Simulation summary

r²SCAN run on RbIn4I5 in I4/m, +2.25% biaxial strain in the (001) plane, other dimensions held (remark: without LO-TO splitting) finished: highest optical phonon frequency at Γ = 106 cm^-1